[r2SCAN] chromium tetraphosphide (CrP₄) [C2/c], (001) face, thickness t = 10.6 Å (remark: doubtful): surface energy σ = 0.49 J/m²
[PBEsol] CoNi₂Se₄(010) surface [C2/m], thickness t = 7.2 Å: surface energy σ = 0.66 J/m²
[r2SCAN+rVV10] Ga₄Al₃P₂As₅ [R3m], Si dopant on a Ga site (site 3 of 4), 1 of 12 replaced: calculated largest gap near EF = 1.288 eV, calculated E_gap (HOMO-LUMO) = 0.000 eV
[HSE06] Pb₆S₂SeTe₃(010) surface [C2/m], thickness t = 6.6 Å: calculated E_gap = 0.23 eV
[HSE06] Ni₂GaS₃(010) surface [Cc], thickness t = 5.4 Å (remark: doubtful: it includes the strain energy of another functional's geometry): surface energy σ = 0.54 J/m²
[HSE06] WMn₂Si [Fm3̄m], Nb dopant on a W site, 1 of 8 replaced: DOS within ~0.4 eV of EF = 0.422 states/eV per atom
[TM] MgLaPd₂Ge₂, (101̄0)-cut slab, ≈8-Å-thick layer with the outermost Pd substituted by Pt, indices in the ordered crystal's lattice basis: electron work function = 3.71 eV
[r2SCAN] cubic dizirconium carbide(001) surface, thickness t = 9.3 Å: surface energy σ = 1.84 J/m²